Calculations on the (11-20) surface plane of rhombohedral GaAlO3 [R3c] (9.8 Å thick layer) with HSE06@PBE yield a CBM depth below vacuum of 4.43 eV.
With PBE+D3(BJ), we obtain for the (010) surface of lautite (CuAsS) [Pnma] (3.8 Å film) a CBM depth below vacuum of 4.97 eV.